crystal	space group	case	method	remark	surface energy per unit area [J/m²]
Ti$_{2}$Si	P6$_{3}$/mmc	(10$\bar{1}$0) face, film thickness 15.2 Å	HSE	doubtful: it includes the strain energy of another functional's geometry	2.58